DFT results

diamond-cubic Ge [Fd-3m], interstitial Zn, neutral, 1e20 defects/cm³; HSE06 (partly with r²SCAN force constants) + T-matrix and Boltzmann transport (remark: the same calculation in r2SCAN missed its lab check; from a small supercell, whose images affect the defect strongly); LTC at 300 K with the defect modelled as massless and altering only the interatomic force constants 45.9 W m-1 K-1